DFT results

Task: estimate the HSE06+D3(BJ) result for C2H2Cl4 (space group P21/c, No. 14) (remark: doubtful).
Answer: electron effective mass 1.48 mₑ

Task: estimate the r2SCAN result for lithium aluminum selenide (space group I-42d, No. 122) (ε_[100] = -1.6%, uniaxial).
Answer: electron effective mass 0.39 mₑ

Q: What does r2SCAN+D3(BJ) give for PbFCl-type bismuthyl bromide (-1.5% (001) biaxial strain)?
A: The electron effective mass is 0.37 mₑ.

Task: estimate the r2SCAN result for ScBiS3 (space group R3c, No. 161).
Answer: electron effective mass 0.74 mₑ

Q: What does LDA give for CH6BF4N3 (space group R3m, No. 160) (at p = 1 GPa) (remark: doubtful)?
A: The electron effective mass is 2.07 mₑ.

Task: estimate the r2SCAN+rVV10 result for ordered MoTe1.75Se0.25 (space group Cm, No. 8) (remark: doubtful).
Answer: electron effective mass 0.65 mₑ

Task: estimate the optPBE-vdW result for NBT (space group C2/c, No. 15) (remark: doubtful).
Answer: electron effective mass 3.56 mₑ

Task: estimate the rev-vdW-DF2 result for nitronium nitrate (N2O5) (space group P63/mmc) (at 0.5 GPa).
Answer: electron effective mass 7.74 mₑ

Task: estimate the r2SCAN+D3(BJ) result for C6H10Cl4N4Sn (space group P-1, No. 2) (remark: doubtful).
Answer: electron effective mass 3.26 mₑ

Q: What does r2SCAN give for Pb3Mg5S8 (space group P3m1, No. 156)?
A: The electron effective mass is 1.01 mₑ.

Task: estimate the HSE06+D3 result for C8H12S4 (space group P-1, No. 2) (remark: doubtful).
Answer: electron effective mass 2.44 mₑ

Task: estimate the r2SCAN result for ordered In0.125Ga0.375Al0.5N (space group P3m1, No. 156) (at p = 3 GPa).
Answer: electron effective mass 0.35 mₑ